Computed values

RPBE on r2SCAN geometries predicts that Mg on Al's site at the antiphase boundary on (112) in NiAl (Pm-3m) (with a shift of 1/2[11-1]) (remark: not checked against measurements) has an E_seg at the site nearest the fault plane, negative for binding of -0.137 eV. r2SCAN+rVV10 on rescaled rev-vdW-DF2 geometries predicts that Mo substituting for one Sc atom at a depth of 2.6 Å in Sc-terminated ScSi(010) (axes c < a < b) (remark: the same calculation in rev-vdW-DF2 missed its lab check on pure metals; run without spin, though it may be magnetic; reference state: run without spin, though it may be magnetic) has an energy of segregation from the corresponding site 4.8 Å deep to this site (negative if favorable) of 0.17 eV. RPBE on r2SCAN geometries predicts that Ta_Cu at the (111) intrinsic stacking fault in cubic Cu (Fm-3m) (remark: not checked against measurements) has an E_seg at the site nearest the fault plane, negative for binding of 0.020 eV and a minimum segregation energy among sites near the fault, negative if attractive of -0.015 eV. RPBE on r2SCAN geometries predicts that osmium on the tungsten sublattice at the γ_us configuration for (110) slip by 1/2[1-11] in cubic W (Im-3m) (remark: not checked against measurements) has an E_seg at the site nearest the fault plane, negative for binding of -0.646 eV. RPBE on r2SCAN geometries gives Zr_Rh at the (111) intrinsic stacking fault in cubic Rh (Fm-3m) (remark: not checked against measurements) an E_seg at the site nearest the fault plane, negative for binding of -0.184 eV. PBEsol on r2SCAN geometries gives interstitial He at the intrinsic stacking fault on (111) in BN (F-43m) (charge 0) (remark: not checked against measurements) a segregation energy at the lowest-energy site in the fault (negative = bound) of -0.720 eV. BEEF-vdW on rescaled rev-vdW-DF2 geometries predicts that C substituting for one Si atom at a depth of 3.0 Å in Si-terminated NiSi2(111) (C moves off-site on relaxation) (remark: the same calculation in rev-vdW-DF2 missed its lab check on pure metals; a whole plane shifted sideways, so it may depend on the slab's size; reference state: a whole plane shifted sideways, so it may depend on the slab's size) has an energy of segregation from the corresponding site 4.6 Å deep to this site (negative if favorable) of -0.11 eV. r2SCAN (VASP) gives interstitial silver at an intrinsic stacking fault on the (111) plane of cubic Ge (Fd-3m) (charge state +1) (remark: not checked against measurements) a segregation energy at the lowest-energy site in the fault (negative = bound) of -0.260 eV. r2SCAN (VASP) gives substitutional P on the C site at the (5,3) triple Shockley stacking fault on the (0001) plane in hexagonal SiC (P6_3mc) (4H polytype, Zhdanov stacking sequence running towards the silicon face, in the +1 charge state) (remark: not checked against measurements; uncertain by about 0.01 eV from the potential step across the fault) an energy change on moving the guest from a bulk cubic site on its lower-energy side of the polar fault to the site nearest the fault plane (negative if bound) of 0.224 eV and an energy change on moving the guest from a bulk cubic site on its lower-energy side of the polar fault to the lowest-energy site near the fault (negative if bound) of 0.101 eV. HSE06 on r2SCAN geometries predicts that Sc substituting for Zn at the (111) coherent twin boundary in cubic ZnSe (F-43m) (rotational twin, charge state +1) (remark: not checked against measurements) has a dopant segregation energy at the site closest to the fault plane, taken from the side of the polar fault with the lower dopant energy, negative values meaning segregation is favored of -0.016 eV and a minimum segregation energy over sites near the planar fault, for the side of the polar fault on which the defect has the lower energy, negative if bound to the fault of -0.036 eV. r2SCAN (VASP) predicts that Zr_Al at the (111) intrinsic stacking fault in cubic AlP (F-43m) (charge state +1) (remark: not checked against measurements; uncertain by about 0.005 eV from the potential step across the fault) has a dopant segregation energy at the site closest to the fault plane, taken from the side of the polar fault with the lower dopant energy, negative values meaning segregation is favored of -0.065 eV and a minimum segregation energy over sites near the planar fault, for the side of the polar fault on which the defect has the lower energy, negative if bound to the fault of -0.066 eV. PBEsol on r2SCAN geometries predicts that substitutional Li solute on the Ti site at the (0001) deformation fault (I2) in hexagonal Ti (P6_3/mmc) (remark: not checked against measurements) has an E_seg at the site nearest the fault plane, negative for binding of -0.087 eV.